Calculated properties

With r2SCAN + Boltzmann transport with a constant mean free path, we obtain for cubic BaPtSi (P213) (r2SCAN structure) (remark: this method missed its lab check) a 295 K ordinary Hall coeff. (low field, − for electrons, + for holes) of 13.5 ×10⁻¹⁰ m³/C.
Calculations on the 180° ferroelectric domain wall parallel to (100) in the polar orthorhombic (Pca2_1) phase of ZrO2 (with the tetragonal pattern reversed and the polar layers in register, strained across the polar axis by 0% along a and -3% along b) with DFT-PBEsol (remark: not checked against measurements) yield a domain-wall energy of 154.3 mJ/m², an E_b for moving the whole wall by one step via oxygen crossing the cation plane of 37.3 mJ/m² and a change in polarization across the wall, with oxygen crossing the cation plane of 127.3 μC/cm2.
With scalar-relativistic r2SCAN, we obtain for a free pair of neutral hydrogen and indium atoms (lowest electronic state found, relative to the separate atoms) (remark: not checked against measurements) an interatomic potential energy U(r) at r = 0.6 Å of 64.43 eV, an interatomic potential energy U(r) at r = 0.7 Å of 38.69 eV, an interatomic potential energy U(r) at r = 0.8 Å of 23.95 eV, an interatomic potential energy U(r) at r = 0.9 Å of 14.61 eV, an interatomic potential energy U(r) at r = 1 Å of 8.506 eV and an interatomic potential energy U(r) at r = 1.1 Å of 4.450 eV.
With transition-state theory on r2SCAN+rVV10, we obtain for the reaction O-H* + MoO2Cl2 → O-MoO2Cl* + HCl at a full inhibitor layer of aniline (bound by aniline + OH* → C6H6N* + H2O; 4.5 per nm²), less one molecule per cell, on non-crystalline Al2O3 with 7.2 surface OH groups per square nanometer (1.11 nm² cell, gas at 10 Pa) (remark: not checked against measurements; a structure isn't fully relaxed; from a constrained structure, not a true saddle; one patch of a glass that a learned potential made; the slab has a lower form; with estimated vibrations) a log10 of the site-normalized net reaction rate in s⁻¹ at 250 °C, with competing channels neglected of -0.8, a log10 of the site-normalized net reaction rate in s⁻¹ at 400 °C, with competing channels neglected of -0.9 and a log10 of the site-normalized net reaction rate in s⁻¹ at 550 °C, with competing channels neglected of -0.9.
Calculations on a single N-for-O substitution in an amorphous oxide with cation composition In:Ga:Zn = 1:4:1 (at an O site originally bonded to Ga at 1.81 Å, Ga at 1.87 Å, Zn at 1.94 Å) with DD-PBE0 (remark: a learned potential made the glass; not checked against measurements, and a related check on crystals missed; one site in one model) yield a (+/−) level's depth below the conduction band minimum of 1.63 eV and a (+/−) level relative to the valence band maximum of 2.54 eV.
With detailed balance with unit sticking on r2SCAN+rVV10//rev-vdW-DF2, we obtain for adsorbed F atom on NiAl(110) with mixed Al–Ni termination (remark: the same calculation in rev-vdW-DF2 missed its lab check on binding energies) a base-10 logarithm of the desorption rate constant in s⁻¹ at 200 °C of -35.2, a base-10 logarithm of the desorption rate constant in s⁻¹ at 300 °C of -26.6 and a base-10 logarithm of the desorption rate constant in s⁻¹ at 400 °C of -20.6.
Calculations on a surface Ru atom (bonded to 9 Ru, and to Cl of the adsorbate; 1.2 Å below the adsorbate-free surface's top heavy atom; one of 2 alike) beside the adsorbed product of the step MoO2Cl2 → MoO2Cl* + Cl* on Ru(0001), with a quarter layer of O in hcp hollows (2×2) (coverage 0.99 per nm²) with r2SCAN on r2SCAN+rVV10 geometries (remark: the product may have lower forms) yield a Bader atomic charge q(Ru) in the electronic ground state of 0.10 e, a final-state Bader charge of Ru, including the core-hole charge of -0.19 e and a max–min spread in initial-state Ru 3d5/2 chemical shifts among like atoms of 0.15 eV.
Calculations on the reaction P=O + HF → P(F)-OH of one molecule with one P=O bond in Si32P4O74 supercell representing PSG with Si/P = 8 (at one 1.45 Å bond picked as typical, with the attacked P bonded to O at 1.45, O at 1.57, O at 1.57 and O at 1.58 Å, and the double bond's O to 1 P, with the molecule beside it, before it reacts) with r2SCAN+rVV10 (remark: the glass is a bond-switching model) yield an atoms-in-molecules (AIM) charge on the P undergoing attack of 3.79 e, an atoms-in-molecules (AIM) charge of the double bond's oxygen of -1.48 e, a Bader charge of the fluorine from the molecule of -0.81 e and an AIM charge on the hydrogen atom being transferred of 0.77 e.
With hybrid DFT (HSE06), we obtain for a Cr dopant on a Ti site in rutile (TiO2) a shortest Cr–O separation, defect charge -1 of 1.98 Å, a chromium displacement from the lattice site in the -1 charge state of 0.00 Å, a shortest Cr–O separation, defect charge -2 of 1.98 Å and a chromium displacement from the lattice site in the -2 charge state of 0.00 Å.
Calculations on a suspended (111)-oriented film, 0.62 nm in thickness, of cubic Cu (Fm-3m) (3 atomic layers, with 9 N atoms/nm² adsorbed in an ordered layer on the top face, 300 K, current along [1-21]) with PBEsol on rescaled r2SCAN geometries (remark: not checked against measurements) yield a Sharvin conductance per width G_Sh/W at a Fermi-level offset of -0.2 eV of 6.49 G₀/nm, a Sharvin conductance per width G_Sh/W at a Fermi-level offset of -0.1 eV of 6.66 G₀/nm, a Sharvin conductance per width G_Sh/W at a Fermi-level offset of +0.1 eV of 5.54 G₀/nm and a Sharvin conductance per width G_Sh/W at a Fermi-level offset of +0.2 eV of 4.18 G₀/nm.
Calculations on an O atom (neighbours Ga at 1.85 Å (which has 4 O), Ga at 1.85 Å (4 O), Zn at 2.02 Å (3 O); 3.46 Å from the defect) at an O vacancy (charge 0; the missing O was bonded to 1 Ga and 2 Zn; nearest metals Ga at 1.5 Å, Zn at 1.6 Å, Zn at 2.6 Å, Ga at 2.9 Å and Zn at 3.7 Å) in amorphous In-Ga-Zn oxide (In:Ga:Zn = 1:3:6) with HSE06 on r2SCAN geometries (remark: such values missed their lab check; a learned potential made the glass; includes a lasting rearrangement of the glass) yield a ¹⁷O quadrupolar coupling constant C_Q of 4.56 MHz and a quadrupolar asymmetry parameter η_Q of 0.74.
Calculations on B on O's site in HfZrO4 (P-1) (an ordered alloy, on the 2i site with 1 Hf + 2 Zr + 1 O neighbours at a mean 2.20 Å) with DFT (r2SCAN) yield a Bader charge on B for defect charge state q = +5 of 2.40 e, a Bader charge on B for defect charge state q = +3 of 1.29 e, a Bader charge on B for defect charge state q = +1 of 0.25 e, a Bader charge on B for defect charge state q = 0 of -0.40 e, a Bader charge on B for defect charge state q = -1 of -0.75 e and a Bader charge on B for defect charge state q = -3 of -1.70 e.
Calculations on a C atom (in C4F6; bonded to 2 F and 2 C; one of 2 alike) of reacted octafluorocyclobutane (split into C4F6 (on Ti) and 2 × F (on Ti)) on pristine TiN(100) (coverage 0.86 per nm²) with r2SCAN+rVV10 (remark: other products may be lower) yield a shortest C–F bond of 1.35 Å, a max. C-F bond distance of 1.38 Å, a lower end of the C–C bond-length range of 1.49 Å, a largest bonded C–C distance of 1.56 Å and a perpendicular height above the outermost heavy atom of the adsorbate-free substrate of 3.5 Å.
Calculations on H loss from adsorbed CH3NCH to give CH3NC* and H* on β-Mo2N(001) with Mo/N termination with r2SCAN+rVV10//rev-vdW-DF2 (remark: not checked against measurements) yield a reaction energy at infinite separation of the adsorbed species of 0.07 eV.
Calculations on diffusion of the Ir self-interstitial along the Σ5 (310)[001] symmetric tilt grain boundary in CsCl-type IrAl with RPBE (remark: not checked against measurements) yield a defect segregation energy with respect to bulk IrAl (negative = bound) of -6.89 eV.
With harmonic transition-state theory on optB88-vdW//rev-vdW-DF2, we obtain for the reaction CH3CH(CH3)CH3* → CH3C(CH3)CH3* + H* on Si-terminated tetragonal WSi2(112) (remark: the same calculation in rev-vdW-DF2 missed its lab check on barriers) a log10 of the rate constant of the forward reaction in s⁻¹ at 200 °C of -2.1, a log10 of the rate constant of the forward reaction in s⁻¹ at 300 °C of 0.4, a log10 of the rate constant of the forward reaction in s⁻¹ at 400 °C of 2.1, a log10(k_rev/s⁻¹) at 300 °C, per site at unit coverages of -6.4 and a log10 γ at 300 °C, γ = reaction probability per gas-surface collision of -10.9.